DFT results

Formula & Space group & System & Method & Remark & Result \\
\hline
bare Rh(111) slab & - & Cl atom (in Cl5W; bonded to W, and to Rh of the surface; one of 3 alike) of reacted WCl6 (split into Cl5W (on Rh) and Cl (on Rh)), coverage = 1.01/nm2 & RPBE ΔSCF on r2SCAN+rVV10 geometries & not checked against measurements; other products may be lower & Cl 2p3/2 core-electron binding energy shift (ΔCEBE) relative to Cl bound to W in an isolated WCl6 molecule once the adsorbate-free substrate's work function is added -2.01 eV \\
HfO2/SiO2 (IL)/Si(001) & - & Si atom (bonded to 3 Si at 2.35 to 2.42 Å; 0.0 Å from the defect's centre; 0.4 Å into the Si from the Si/SiO2 interface at the channel's lower face) at a Si dangling bond (backed by three Si) (charge -1; 0.4 Å into the Si from the Si/SiO2 interface at the channel's lower face) in a stack & HSE06 ΔSCF & atoms' shifts narrowly missed their lab check; one small model of the interface; the frozen core made Si's shifts 12% too large in test molecules & Si 2p binding energy shift with respect to the same atom without the defect -1.45 eV \\
AlCl3 adsorbed on InP(100)-(2×2), ending in P dimers with one H each & - & coverage 0.72 per nm², intact & r2SCAN+rVV10 & not checked against measurements; counts from the monomer, though the vapour can be largely dimers & adsorption energy E_ads (negative = exothermic) -1.83 eV \\
the gas-phase reaction Ge(OEt)2 → Ge(OH)(OEt) + C2H4 & - & - & CCSD(T)//PBE0-D3(BJ) & not checked against measurements & Δ‡H at 298 K (one step) 266.4 kJ mol⁻¹ \\
Ga-doped monoclinic Hf0.5Zr0.5O2 (P21/c) with Ga on 12.5% of cation sites and charge-compensating vacancies on 3.12% of O sites & - & stress-free, Hf14Zr14Ga4O62 SQS supercell, one configuration & r²SCAN & not checked against measurements & computed band gap (counting any defect levels) 4.22 eV \\
Hf0.5Zr0.5O2 in the polar orthorhombic Pca2_1 structure with Al replacing 6.25% and Sc replacing 6.25% of the cations, charge-balanced by vacancies on 3.12% of the O sites & - & mechanically free, single Hf14Zr14Al2Sc2O62 SQS, monodomain, long axis as 1, polarization as 3, sign of P taken from the fluorite reference & PBEsol & not checked against measurements; a more distorted form of the stress-free polar phase is lower; uncertain, as one strain is very soft & piezoelectric coefficient d33 -4.8 pm/V; piezoelectric coefficient d31 -4.0 pm/V; piezoelectric coefficient d32 -4.1 pm/V; piezoelectric coefficient d15 -8.0 pm/V; piezoelectric coefficient d24 18.5 pm/V \\
trigonal diniobium nitride (Nb2N) & P-31m & Al_{i} defect & optB86b-vdW on r2SCAN geometries & not checked against measurements; it pushes an atom of N off its site & solution energy of Al relative to bulk Al 4.94 eV \\
polar o-phase (Pca21) HfO2 (100) film with 6 layers of metal ions and vacuum on both sides & - & c-axis polarization, NH-for-O substitution on both sides of the slab (2 per side, cell area 25 Å²) & r2SCAN+rVV10 & not checked against measurements & longitudinal surface stress along the 5.01 Å edge of the surface cell (negative if compressive) -2.18 N/m; surface stress in the in-plane direction orthogonal to the 5.01 Å edge of the surface cell (positive values tensile) -2.40 N/m; surface shear stress magnitude along the 5.01 Å cell vector 3.94 N/m \\
adlayer of atomic Ru on Ru/Si-terminated CsCl-type RuSi(110) & - & lateral cell area: 0.97 nm² & r2SCAN+rVV10//rev-vdW-DF2 & not checked against measurements; lies above a mixture of thinner and denser layers in rev-vdW-DF2; may include the slab's own magnetism; the program warned about an electronic state & E_form per adsorbate (mean, 8.2 nm⁻², μ_Ru = bulk Ru) 1.19 eV \\
amorphous InGaZnO4 with a low mass density of 5.53 g cm⁻³ & - & O atom (bonded to 3 In and 1 Zn; 3.85 Å from the defect) at an O vacancy (charge 0; the missing O was bonded to 4 In; nearest metals In at 2.0 Å, In at 2.1 Å, In at 2.5 Å, In at 2.5 Å and Ga at 3.5 Å) & r²SCAN & such values missed their lab check; a learned potential made the glass & oxygen-17 quadrupolar coupling C_Q 0.82 MHz; quadrupolar asymmetry 0.43 \\
orthorhombic nickel monosilicide (NiSi) & Pnma & Co_{Ni} defect & r²SCAN & not checked against measurements & ΔE_f relative to the most stable Co site (Ni-rich limit set by E_f = 0 for a native defect) 0.00 eV; ΔE_f relative to the most stable Co site (Si-rich limit set by E_f = 0 for a native defect) 0.00 eV; formation energy above that of the most favorable Co site, for chemical potentials at the middle of their allowed range 0.00 eV \\
about 5 Å of melt-quenched TiN sandwiched between fcc Ir(111) contacts & - & most stable of 3 small sampled cells, bottom-to-top order, close-packed rows aligned, the two electrodes aligned & RPBE & the same calculation in r2SCAN missed its lab check; a learned potential made the glass; the film has reacted with the leads & W_sep (rigid) at the weakest rigid cut 3.42 J/m^2; work of separation after relaxation at the weakest rigid cleavage plane 3.19 J/m^2; rigid W_sep at the lower Ir/TiN interface 3.72 J/m^2; rigid work of separation between the TiN and the upper Ir 3.73 J/m^2 \\
CHC adsorbed on Si-terminated ZrSi2(021) (axes c < a < b) & - & - & optB88-vdW//rev-vdW-DF2 & the same calculation in rev-vdW-DF2 missed its lab check & energy of formation from CH4(g) and H2(g) 2.69 eV \\
a-Al2O3 & - & one H2O molecule, bottleneck of one cell, d(center–nearest atom) = 1.7 Å in the unperturbed host, guest–host d_min = 1.87 Å for H···O & rev-vdW-DF2 on r2SCAN+rVV10 geometries & not checked against measurements; a learned potential made the glass; for the intact gas, which may also react with the glass; the gas reacts beyond the saddle; a lower path may be missing & E_a for permeation (highest transition state on the easiest route through the glass vs. the free gas) 2.27 eV; diffusion energy barrier ΔE_diff (top of the easiest pathway through the glass, with the lowest-energy site as zero) 3.23 eV \\
SiC & P63mc & slip by 1/3[1-100] on (0001), 6H polytype, in the glide set, with 2×10²⁰ free holes per cm³ & PBEsol on r2SCAN geometries & not checked against measurements & unstable SFE with out-of-plane relaxation only 2807 mJ/m²; generalised stacking fault energy at complete slip, with relaxation restricted to the normal direction 2.8 mJ/m² \\
CH3CCHC on Co/Si-terminated CoSi(100) & - & - & RPBE//rev-vdW-DF2 & the same calculation in rev-vdW-DF2 missed its lab check & energy of formation from CH4(g) and H2(g) 5.43 eV \\
amorphous In-Ga-Zn oxide (In:Ga:Zn = 3:1:1) & - & O atom (bonded to 3 In and 1 Zn at 2.00 to 2.29 Å), defect-free, quenched sample 2 & r2SCAN with semicore states & such values missed their lab check; a learned potential made the glass & oxygen-17 quadrupolar coupling C_Q -2.10 MHz \\
MoOCp adsorbed on Mo(321) & - & - & RPBE//rev-vdW-DF2 & the same calculation in rev-vdW-DF2 missed its lab check & formation energy (reference phases: Mo(s), CH4(g), H2O(g), H2(g)) 4.22 eV \\
amorphous SiO2 with 4.1 OH/nm² & - & reaction O-H* + Ru(tmm)(CO)3 → O-Ru(CO)3(tmm·H)* (Ru(tmm)(CO)3 = tricarbonyl(trimethylenemethane)ruthenium) at a full inhibitor layer of 2,2,6,6-tetramethyl-3,5-heptanedione (enol) (bound by Hthd + OH* → C11H19O2* + H2O; 1.4 per nm²), slab cell with a surface area of 1.45 nm² & HSE06-D3(BJ)//r2SCAN+rVV10 & not checked against measurements; one patch of a glass that a learned potential made; the reference layer relaxed to a lower form; the slab has a lower form & ΔE_r for forming the adsorbed products from the non-interacting reactants 0.64 eV \\
dissociation of adsorbed CH3CC into adsorbed CH2CC and H on Ru(0001) & - & - & r2SCAN+rVV10//rev-vdW-DF2 & not checked against measurements & reaction energy relative to isolated adsorbed species, without coadsorbate interactions 0.08 eV \\
CO/θ-CuAl2(001) (Al-terminated) & - & - & detailed balance with unit sticking on rev-vdW-DF2 & this method missed its lab check on binding energies & common logarithm of the desorption rate coefficient k_des in s⁻¹ at 200 °C 8.5; common logarithm of the desorption rate coefficient k_des in s⁻¹ at 300 °C 9.9; common logarithm of the desorption rate coefficient k_des in s⁻¹ at 400 °C 10.9 \\
amorphous HfO2 between TiN(001) electrodes with 5.2 more O per nm² & - & O atom (bonded to 2 Ti at 1.85 to 2.08 Å and 1 Hf at 2.06 Å; 2.4 Å from the defect's centre; 1.5 Å outside the electrode's outer plane) at interstitial F (2.5 Å into the amorphous HfO2 from the electrode's outer plane) in a stack & PBEsol ΔSCF on r2SCAN geometries & atoms' shifts narrowly missed their lab check; one small model of the interface; the stack has a lower, rebuilt form; includes a wider rearrangement of the stack; atoms move off their sites; the oxide's binding energies are probably too high & oxygen 1s photoelectron binding energy E_b below the Fermi level, calibrated to one experimental reference line 529.49 eV \\
proton bound to O at the 180° domain wall on (100) in tetragonal BaTiO3 & - & epitaxially strained to SrTiO3 (a and b fixed), charge state q = +1, defect at fractional coordinates (0.5, 0.5, 0) of the non-polar parent cell, one defect per 65 Å² of wall & PBEsol on r2SCAN+rVV10 geometries & not checked against measurements; uncorrected for its images' field, which can attract the wall & binding energy of the defect to the domain wall, positive for attraction 0.030 eV; absolute value of the defect energy difference between the two domains 0.000 eV \\
the gas-phase reaction Bi(OEt)3 → BiH(OEt)2 + MeCHO & - & - & ωB97M-V//PBE0-D3(BJ) & not checked against measurements & reaction enthalpy at 298 K 103.2 kJ mol⁻¹; ΔG_r at 298 K and 1 bar 51 kJ mol⁻¹; ΔG_r at 500 K and 1 bar 14 kJ mol⁻¹; ΔG_r at 700 K and 1 bar -24 kJ mol⁻¹ \\